Simulation summary

| Compound | Space group | Method | Remark | Alloy formation enthalpy from the R3m parent compounds BaPtZnIn and BaPtAlIn [meV/atom] |
|---|---|---|---|---|
| Ba3Pt3AlZn2In3 | Cm, #8 | SG4 | doubtful | -5.461 |